First-principles data

According to HSE06, the (010) surface of C6H3B3F9K3 [P-1] (ending in F over KHF, from the bulk band edges) has an electron affinity χ of 1.11 eV. According to r2SCAN, the (110) surface of Mg3Ta2Al18 [Fd-3m] (ending in Mg2Al0.5 (out of Mg2TaAl4) over 3 Al and, on the other side, ending in TaAl3.5 (out of Mg2TaAl4) over 3 Al) has a mean E_surf of 1.38 J/m2 and a tensile surface stress averaged over both faces and all in-plane directions of 1.0 N/m. According to r2SCAN+rVV10 with HSE06 band edges, a H monovacancy (V(H)) in C₄H₄BrN₂NaO₃ [C2/c] (site 8f at 0.21 0.04 0.23) has a transition level ε(0/−) measured from the VBM of 2.50 eV and a transition level ε(0/−) measured down from the CBM of 1.97 eV. According to r2SCAN, the (10-11) surface of DyAu3Al7 [R-3c] (ending in AuAl over Dy and, on the other side, ending in Al over Al and AuAl) has a mean E_surf of 1.39 J/m2 and a tensile surface stress averaged over both faces and all in-plane directions of 0.7 N/m. According to r2SCAN, the Mg_Tb–Tb_Mg double antisite in TbMgNi [Cmcm] (charge: 0) has a swap energy ΔE_swap for two nearby atoms of 1.11 eV. At the r2SCAN level, a randomly substituted solid solution of Nb₂.₂₅V₀.₇₅B₄ [Immm] shows a V/N of 10.0 A^3/atom. According to r2SCAN, a neutral Ag monovacancy (V(Ag)) in AgPdF₆ [P1̄] (site 1a at 0 0 0, Ag-rich) has a defect formation energy (no ionic relaxation) of 4.99 eV and a total magnetic moment change ΔM of 1 Bohr magnetons. At the r2SCAN+rVV10 level, a (110) slab of Al₂SbAs [I4̄2d] (terminated by Al over SbAs, from the bulk band edges) shows an electron affinity χ of 3.78 eV. At the r2SCAN level, a (112̄0) slab of phenakite-type Li₂BeF₄ (terminated by half a plane of F over 2 F and Li₂Be) shows a computed surface bandgap E_g of 7.99 eV. At the r2SCAN with HSE06 band edges level, interstitial Mo in tetragonal PbTiO3 [P4mm] (in the growth that favours it most) (remark: further charges may be stable) shows a midgap formation energy of 3.38 eV. According to HSE06, the (001) surface of SrSnS2 [P21/c] (ending in S over Sn, from the bulk band edges) has a valence band maximum below the vacuum level of 4.41 eV. According to r2SCAN, Ni at infinite dilution in Sr₂Cr₃As₂O₂ [I4/mmm] (remark: it replaces Cr; with a chemical potential of -0.24 eV for the replaced atom) has an E_sol relative to the pure solute element of -0.13 eV. At the r2SCAN level, a self-trapped electron in cubic Ag2O [Pn-3m] (remark: no self-trapped carrier was found) shows a polaron binding energy of 0.00 eV. At the r2SCAN level, a random alloy of Co1.5Rh0.5MnSn [Fm-3m] shows a ΔH_mix of -0.2 meV per atom, a regular-solution coefficient of the mixing energy of -0.002 eV per shared site, a net spin moment m_s of 1.30 μ_B/atom, a density ρ of 9.43 g cm⁻³ and a relative excess volume V^E/V_Vegard of 0.9 %. According to r2SCAN with HSE06 band edges, a Na monovacancy (V(Na)) in burpalite (Na₂CaZrSi₂O₇F₂) (site 4e at 0.11 0.07 0.12, in the growth that favours it most) (remark: further charges may be stable) has a midgap formation energy of 0.78 eV. At the HSE06 level, N on Se's site in Cu2HgGeTe2Se2 [C2] shows a transition level ε(0/−) measured from the VBM of 0.06 eV and a transition level ε(0/−) measured down from the CBM of 0.36 eV.